Calculated properties

1. bixbyite In2O3 [Ia-3], Se on O's site, charge +1, spin 1/2, about C1 symmetry, nucleus: In with 5 O at 2.09 to 2.24 Å and 1 Se at 2.90 Å, 2.9 Å from the atom with the most spin: PBEsol on HSE06 geometries (remark: this charge is never the stable one; the sign means little, as η is near 1) CQ(¹¹⁵In) 133 MHz